compound	symmetry	system	method	remark	result
CdTe	-	Li–vacancy pair moving on the Cd sublattice, triply negative	r2SCAN meta-GGA	The guest and the vacancy have formal charges of one sign, so they may repel, and be kept together only by the definition	ΔEm for 3D migration 0.91 eV; energy at the top of the highest solute-atom jump 0.53 eV
Ca2RuIrO6	C2/m, no. 12	neutral point defect Va_Ru, Ru-rich	r2SCAN meta-GGA	-	formation energy before relaxation 5.94 eV; net magnetic moment change Δμ 6 μ_B
MgGeP2	I-42d	Li on Mg's site	DD-RSH-CAM	further charges may be stable	(0/−) acceptor level above the valence band 0.17 eV; (0/−) acceptor level below the conduction band 2.06 eV
LaInF6	Fm-3m, no. 225	(210) slab, F termination above F, F, LaInF2 and F, from the bulk band edges	HSE06 hybrid DFT	-	E_vac − E_CBM 3.67 eV
La4SiO8	Pnma, no. 62	point defect H_i	HSE06 hybrid DFT	-	(+/−) transition level above the valence band 3.44 eV; (+/−) transition level below the conduction band 2.26 eV
In2TeSe4	I4/m, no. 87	(101) slab, Se termination above In, from the bulk band edges	r2SCAN+rVV10	-	E_vac − E_VBM 5.91 eV
ordered In0.5Al0.5N	Pna21, no. 33	point defect Tm_In	r2SCAN with HSE06 band edges	4f levels left out	(+/0) donor level above the valence band 0.08 eV; (+/0) donor level below the conduction band 2.70 eV
LaIr2Ga2	I4/mmm, no. 139	(101) slab, Ga termination above Ir	r2SCAN meta-GGA	-	work function 4.48 eV
ZrSnSeS3	Pmn21, no. 31	-	r2SCAN+rVV10	-	calculated VBM–CBM gap 0.32 eV
YZn12	I4/mmm, no. 139	(101) slab, a half-occupied layer of Zn termination above Zn and 4 Zn and, on the other side, a half-occupied layer of Zn termination above YZn4	r2SCAN meta-GGA	-	average surface formation energy 1.10 J/m^2; azimuthally averaged mean surface stress (tensile > 0) 0.8 N/m
monoclinic HfO2	-	point defect Sr_Hf	r2SCAN meta-GGA	-	metastable (−/2−) double acceptor level above the valence band 0.44 eV
Sr(Ag0.25Rh0.75)2Ge2	I4/mmm, no. 139	random alloy	r2SCAN meta-GGA	-	mean first-shell distance R for Ag–Ge pairs 2.59 angstrom; mean first-shell distance R for Rh–Ge pairs 2.47 angstrom
La5Si2BO13	Pm, no. 6	(010) slab, a half-occupied layer of La termination above 2 O, from the bulk band edges	HSE06 hybrid DFT	-	E_vac − E_CBM -0.99 eV
cubic In2O3	-	Sn_In-O_i	HSE06 hybrid DFT	-	Eb for Fermi energy at mid-gap (energy cost of separating the pair) 0.07 eV; Eb for Fermi energy at the conduction band edge (energy cost of separating the pair) 0.88 eV; Eb for neutral pair from neutral constituents (energy cost of separating the pair) 0.18 eV
Na2PdO2	Immm, no. 71	point defect Va_Pd	r2SCAN with HSE06 band edges	further charges may be stable	zero-phonon line for hole capture in charge state -2 2.12 eV; relaxation energy for hole capture in charge state -2 0.37 eV; mean phonon energy Eph for capture of a hole by the -2 charge state 57 meV; S (Huang–Rhys, lower bound) for h⁺ capture at q = -2 6.5; classical nonradiative hole-trapping barrier (defect charge -2 before capture) 2.11 eV; PL band maximum ħω_max for radiative capture of a VBM hole in charge state -2 1.76 eV
BaCaCuO3	C2/m, no. 12	(001) slab, Ba termination above O, from the bulk band edges	r2SCAN meta-GGA	The ionisation energy lies outside the usual range, so it may be wrong	E_vac − E_VBM 1.29 eV
SrAl2SiS6	C2/c	(131) surface, ending in S over Sr, from the bulk band edges	r2SCAN+rVV10	-	E_vac − E_VBM 7.08 eV
Na2UO2(P2O7)	Pna21, no. 33	point defect O_i	r2SCAN with HSE06 band edges	-	(+/0) donor level above the valence band 1.33 eV; (+/0) donor level below the conduction band 2.98 eV; (0/2−) transition level above the valence band 2.99 eV; (0/2−) transition level below the conduction band 1.32 eV
Ca4GeN4	P-1	(-113) surface, ending in CaN over Ca3GeN3, from the bulk band edges	HSE06 hybrid DFT	-	E_vac − E_VBM 3.81 eV
La2Al4O9	Pbam, no. 55	(010) slab, La termination above 2 O and Al	r2SCAN meta-GGA	-	direction-averaged surface stress (tensile positive) 0.9 N/m
θ-Al2O3	-	Mg–vacancy pair moving on the Al sublattice, net charge -4	r2SCAN meta-GGA	this method missed its lab check	ΔEm ([0 1 0] direction) 2.54 eV
BaTi2O5	Pnma, no. 62	point defect Ba_i	r2SCAN with HSE06 band edges	further charges may be stable	zero-phonon line for hole capture in charge state +1 3.74 eV; relaxation energy for hole capture in charge state +1 0.81 eV; mean phonon energy Eph for capture of a hole by the +1 charge state 79 meV; classical nonradiative hole-trapping barrier (defect charge +1 before capture) 2.65 eV; PL band maximum ħω_max for radiative capture of a VBM hole in charge state +1 2.93 eV; PL FWHM (300 K, hole capture, initial charge +1) 0.62 eV
MoN	P63/mmc, no. 194	N diffusion via vacancies, path: the easiest that leads in all three directions	r2SCAN on a learned potential's paths	-	migration energy for three-dimensional diffusion 3.83 eV
Sr4Ca3Sn3N2	Cmmm	(010) surface, ending in Sn over Sr	r2SCAN meta-GGA	-	direction-averaged surface stress (tensile positive) -0.2 N/m